Calculated properties

Q: What does RPBE + defect scattering theory give for F in an interstitial position (Fᵢ) in tetragonal Ru₂Al₃ (I4/mmm) (remark: not checked against measurements)?
A: The residual resistivity in the dilute limit (averaged over directions) is 42.6 μΩ cm per at.%.

Q: What does LAK ΔSCF on r2SCAN geometries give for an O atom (neighbours Ga at 1.86 Å (which has 4 O), Ga at 1.99 Å (5 O), In at 2.23 Å (5 O), In at 2.28 Å (5 O); 2.23 Å from the defect) at an O vacancy holding one H (charge -1; as H on metal; the missing O was bonded to 3 In; nearest metals In at 1.6 Å, In at 2.1 Å, In at 2.2 Å, Ga at 2.9 Å and Ga at 3.5 Å) in amorphous InGaZnO4 (cooled at 3 K/ps) (remark: not checked against measurements; a learned potential made the glass; metals trap two of the electrons, and in HSE06 such forms are almost never as stable as charge +1; without the cell's charged background, about 0.2 eV higher per unit of positive charge)?
A: The core-level O 1s binding-energy shift (relative to its element's mean in the defect-free film) is 0.33 eV.